First-principles data

According to rev-vdW-DF2, the reaction Sc(acac)3* → Sc(CH3C(O)CHC(CH2)O)(acac)2* + H* on Al/Sc-terminated Al3Sc(111) precovered with 2.5 CH3CH(CH2)CH3 per nm² (2.03 nm² cell, acac: acetylacetonate) (remark: this method missed its lab check on clean surfaces' barriers; it binds differently on the clean surface) has a transition-state destabilisation relative to the clean surface, both energies referenced to the gas (positive = less stable) of 0.94 eV. At the r2SCAN ΔSCF on r2SCAN+rVV10 geometries level, a Co atom (bonded to 7 C, and to 2 Hf of the surface) of intact adsorbed CoCp(CO)2 on pristine (001) facet of m-HfO₂ (adsorbed at a surface density of 0.95 × 10¹⁴ per cm²) (remark: its lab check passed, but had no case like this; the surface is metastable, as it has a lower form; its calibration, in a metal, may not carry over; a bond of the surface opens; less sure for a transition metal in a compound) shows a Co 2p3/2 binding energy (referenced to the vacuum level of the adsorbate-free surface, calibrated to one measured line) of 785.17 eV.